DFT results

formula & symmetry & case & expt. & method & result \\
\hline
cubic perovskite NaTaO3 & - & - & a = 3.88 Å (perovskite); NaTaO3 (perovskite type, Pnma): density 7.119 g/cm³ (X-ray cell volume) & LDA & cell length a 3.909 Å; mass density 7.003 g cm⁻³; avg. NN distance rNN 2.116 Å; mean nearest-neighbour (NN) distance of oxygen for a coordination number of 2 1.955 Å \\
In4GaAlN6 & P3m1 & - & - & GGA-PBEsol & cell length a 3.402 Å; c 16.70 Å \\
TiMoGe2Si2 & C2 & - & - & r²SCAN & cell length a 4.767 Å; cell parameter along the b axis 8.534 Å; c 4.921 Å; mass density 6.537 g cm⁻³; avg. NN distance rNN 2.542 Å; mean nearest-neighbour (NN) distance of molybdenum for a coordination number of 14 2.873 Å \\
TaWO4 & Cmmm & - & - & GGA-PBEsol & cell length a 7.008 Å; cell parameter along the b axis 7.051 Å; c 2.757 Å; mass density 10.45 g cm⁻³; avg. NN distance rNN 1.992 Å; minimum nearest-neighbour distance 1.972 Å \\
HfZrSi2O8 & I-4m2 & gallium incorporated on the silicon sublattice (site 1 of 2), 1 in 6 & - & GGA-PBEsol & cell length a 6.599 Å; c 6.066 Å; ⟨d⟩ from the doped site to its 4 NNs 1.794 Å; ΔV/V (per-atom volumes) 1.864 % \\
Nb4CN2 & I-4m2 & O substituting for N (site 2 of 2), 1 in 10 & - & GGA-PBEsol & cell length a 4.381 Å; c 8.682 Å; ⟨d⟩ from the doped site to its 6 NNs 2.232 Å; ΔV/V (per-atom volumes) -0.066 % \\
GeSi3C3Sn & P3m1 & gallium incorporated on the germanium sublattice, 1 in 4 & - & r²SCAN & cell length a 3.357 Å; c 11.48 Å; ⟨d⟩ from the doped site to its 4 NNs 2.285 Å; ΔV/V (per-atom volumes) -0.514 % \\
W4Ge3Si5 & Amm2 & - & - & r²SCAN & cell length a 3.254 Å; cell parameter along the b axis 6.511 Å; c 15.89 Å \\
wurtzite BAs & - & selenium incorporated on the arsenic sublattice, under -2% of biaxial strain in the (0001) plane, 1 in 18 & - & GGA-PBE & cell length a 3.321 Å; c 5.613 Å; ⟨d⟩ from the doped site to its 4 NNs 2.106 Å; ΔV/V (per-atom volumes) -0.184 % \\
WMoS4 & R3m & phosphorus incorporated on the sulfur sublattice (site 4 of 4), 1 in 16 & - & r2SCAN+D3(BJ) & cell length a 3.185 Å; c 36.15 Å; ⟨d⟩ from the doped site to its 3 NNs 2.402 Å; ΔV/V (per-atom volumes) -1.296 % \\
Cu3Ge & P-6m2 & - & - & GGA-PBEsol & cell length a 2.693 Å; c 8.191 Å \\
CoAuAl3 & P3m1 & - & - & LDA & cell length a 4.091 Å; c 5.078 Å; mass density 7.601 g cm⁻³; avg. NN distance rNN 2.444 Å; minimum nearest-neighbour distance 2.392 Å \\
InGa3Se4 & Cm & - & - & r2SCAN+D3(BJ) & cell length a 16.46 Å; cell parameter along the b axis 3.815 Å; c 6.623 Å; mass density 5.158 g cm⁻³; avg. NN distance rNN 2.474 Å; lattice angle β of the conventional cell 97.91 ° \\
C54 TiSi2 & Fddd & Hf substituting for Ti, 1 in 12 & - & GGA-PBE & cell length a 4.826 Å; cell parameter along the b axis 8.296 Å; c 8.598 Å; ⟨d⟩ from the doped site to its 10 NNs 2.741 Å; ΔV/V (per-atom volumes) 1.303 % \\
velikite (Cu2HgSnS4) & - & - & a = 5.575 Å (tetragonal) & GGA-PBE & cell length a 5.643 Å; c 11.05 Å \\
Cd2ZnS3 & I-4m2 & - & - & GGA-PBE & cell length a 4.052 Å; c 17.43 Å; mass density 4.485 g cm⁻³; avg. NN distance rNN 2.468 Å; minimum nearest-neighbour distance 2.389 Å \\